First-principles data

Q: What does harmonic transition-state theory on RPBE//rev-vdW-DF2 give for MoO₂Cl* → MoOCl* + O* on the Si-terminated tetragonal MoSi₂(112) surface (remark: the saddle has no imaginary mode on a rigid slab)?
A: The log10 of the reverse rate constant in s⁻¹ at 300 °C, per site at unit coverages is 3.7.

Q: What does HSE06-D3(BJ)//r2SCAN+rVV10 give for the reaction O-[C4H12NSi]* + Hf(OiPr)4 → O-Hf(OiPr)3* + [C4H12NSi]OiPr (Hf(OiPr)4 = tetraisopropoxohafnium) at a full inhibitor layer of bis(dimethylamino)dimethylsilane (bound by SiMe2(NMe2)2 + H* → SiC4H12N* + C2H7N; 2.1 per nm²), less one molecule per cell, on OH-terminated amorphous SiO₂ (4.1 OH nm⁻²) (1.45 nm² surface unit cell) (remark: not checked against measurements; an unconfirmed saddle; crowded by its periodic images; one patch of a glass that a learned potential made; the reference layer relaxed to a lower form; the slab has a lower form)?
A: The transition-state energy relative to the adsorbed state is 1.89 eV.